Calculated properties

According to transition-state theory on r2SCAN+rVV10, the reaction [C7H5O2]* + Ru(EtCp)2 → EtCp* + [C7H5O2]Ru(EtCp)* (Ru(EtCp)2 = bis(ethylcyclopentadienyl)ruthenium) at a full inhibitor layer of benzoic acid (bound by PhCOOH → C7H5O2* + ½ H2; 1.9 per nm²) on bare Ru(0001) (1.57 nm² cell, gas at 10 Pa) (remark: not checked against measurements; from a constrained structure, not a true saddle; its electronic state is in doubt; the final products' energy is unknown; with estimated vibrations) has a log10 of the net turnover frequency in s⁻¹ at 150 °C, neglecting competing reactions of -42.4, a log10 of the net turnover frequency in s⁻¹ at 250 °C, neglecting competing reactions of -34.6 and a log10 of the net turnover frequency in s⁻¹ at 350 °C, neglecting competing reactions of -29.3.
At the transition-state theory on r2SCAN+rVV10 level, the reaction [C6H5O3P]H* + HfCl4 → [C6H5O3P]HfCl3* + HCl at a full inhibitor layer of phenylphosphonic acid (bound by PhPO3H2 + OH* → PC6H6O3* + H2O; 3.4 per nm²) on amorphous SiO2 surface with an OH density of 4.1 nm⁻² (10 Pa gas pressure, 1.45 nm² cell) (remark: not checked against measurements; a chelated product may be lower; no saddle was found; one patch of a glass that a learned potential made; the products lie above the transition state; the slab has a lower form; with estimated vibrations) shows a log10 of the net turnover frequency in s⁻¹ at 350 °C, neglecting competing reactions of 1.0.
At the transition-state theory on rev-vdW-DF2//r2SCAN+rVV10 level, the reaction [C4H9S]* + CoCp(CO)2 → C5H5* + [C4H9S]Co(CO)2 (CoCp(CO)2 = dicarbonyl(cyclopentadienyl)cobalt) at a full inhibitor layer of butanethiol (bound by BuSH → C4H9S* + ½ H2; 6.1 per nm²) on bare copper(111) (10 Pa gas pressure, 1.48 nm² cell) (remark: not checked against measurements; an inhibitor lifts off the surface, over an unknown barrier; from a constrained structure, not a true saddle; its electronic state is in doubt; the final products' energy is unknown; with estimated vibrations) shows a log10 of the net turnover frequency in s⁻¹ at 150 °C, neglecting competing reactions of -41.1, a log10 of the net turnover frequency in s⁻¹ at 250 °C, neglecting competing reactions of -33.4 and a log10 of the net turnover frequency in s⁻¹ at 350 °C, neglecting competing reactions of -28.1.
At the transition-state theory on optB88-vdW//r2SCAN+rVV10 level, the reaction [C4H9S]* + HfCl4 → Cl* + [C4H9S]HfCl3 at a full inhibitor layer of butanethiol (bound by BuSH + NH2* → C4H9S* + NH3; 3.8 per nm²), less one molecule per cell, on aminated m-HfO2(001) slab carrying bridge-bonded NH2 (3.8 nm⁻²) and bridge-bonded OH (3.8 nm⁻²) (10 Pa gas pressure, 1.06 nm² cell) (remark: not checked against measurements; in the adsorbed product the ligand only bridges to the surface; no saddle was found; the product can fall back, so it assumes a further step that takes 1 s; the products lie above the transition state; the slab has a lower form; with estimated vibrations) shows a log10 of the net turnover frequency in s⁻¹ at 150 °C, neglecting competing reactions of -9.7, a log10 of the net turnover frequency in s⁻¹ at 250 °C, neglecting competing reactions of -6.0 and a log10 of the net turnover frequency in s⁻¹ at 350 °C, neglecting competing reactions of -1.9.
According to transition-state theory on optB88-vdW//r2SCAN+rVV10, the reaction MoCl5 → MoCl4* + Cl* at a full inhibitor layer of benzoic acid (bound by PhCOOH → C7H5O2* + ½ H2; 5.6 per nm²) on clean TiN(100) surface (10 Pa gas pressure, 1.78 nm² cell) (remark: not checked against measurements; a surface atom is drawn up, over an unknown barrier; each molecule is taken to wait as the bound ion; from a constrained structure, not a true saddle; the adsorbed precursor is ionized, so this holds only at about one per cell; the final products' energy is unknown; with estimated vibrations) has a log10 of the net turnover frequency in s⁻¹ at 250 °C, neglecting competing reactions of -48.6, a log10 of the net turnover frequency in s⁻¹ at 400 °C, neglecting competing reactions of -35.5 and a log10 of the net turnover frequency in s⁻¹ at 550 °C, neglecting competing reactions of -28.9.
At the transition-state theory on rev-vdW-DF2//r2SCAN+rVV10 level, the reaction HfCl4 → HfCl3* + Cl* at a full inhibitor layer of benzoic acid (bound by PhCOOH → C7H5O2* + ½ H2; 2.0 per nm²), less one molecule per cell, on bare W(110) (1.48 nm² cell, gas at 10 Pa) (remark: not checked against measurements; the product can fall back, so it assumes a further step that takes 1 s; with estimated vibrations) shows a log10 of the net turnover frequency in s⁻¹ at 150 °C, neglecting competing reactions of -4.3, a log10 of the net turnover frequency in s⁻¹ at 250 °C, neglecting competing reactions of -3.4 and a log10 of the net turnover frequency in s⁻¹ at 350 °C, neglecting competing reactions of -2.8.
At the transition-state theory on rev-vdW-DF2//r2SCAN+rVV10 level, the reaction Mo(PhEt)2 → Mo(PhEt)* + PhEt (Mo(PhEt)2 = bis(ethylbenzene)molybdenum) on Si(100)-(2×1), with one Cl on each dimer atom (1.18 nm² cell, gas at 10 Pa) (remark: this method missed its lab check on sticking probabilities; a lower path may exist; a structure isn't fully relaxed; an electron probably moves on adsorption; from a constrained structure, not a true saddle; its electronic state is in doubt; with estimated vibrations) shows a log10 of the net turnover frequency in s⁻¹ at 150 °C, neglecting competing reactions of -18.6, a log10 of the net turnover frequency in s⁻¹ at 250 °C, neglecting competing reactions of -15.7, a log10 of the net turnover frequency in s⁻¹ at 350 °C, neglecting competing reactions of -13.6 and a log10 of the net turnover frequency in s⁻¹ at 450 °C, neglecting competing reactions of -12.1.
According to transition-state theory on ωB97M-V//r2SCAN+rVV10, the reaction [C4H9S]* + Zr(NMe2)4 → NMe2* + [C4H9S]Zr(NMe2)3 (Zr(NMe2)4 = tetrakis(dimethylamido)zirconium) at a full inhibitor layer of butanethiol (bound by BuSH + OH* → C4H9S* + H2O; 3.0 per nm²) on hydroxylated m-ZrO2(-111) slab carrying 4.5 bridging OH per nm² (10 Pa gas pressure, 1.33 nm² cell) (remark: not checked against measurements; no saddle was found; the adsorbed product is only the whole precursor, with a bridging ligand; the products lie above the transition state; with estimated vibrations) has a log10 of the net turnover frequency in s⁻¹ at 150 °C, neglecting competing reactions of -5.9, a log10 of the net turnover frequency in s⁻¹ at 250 °C, neglecting competing reactions of -4.1 and a log10 of the net turnover frequency in s⁻¹ at 350 °C, neglecting competing reactions of -2.8.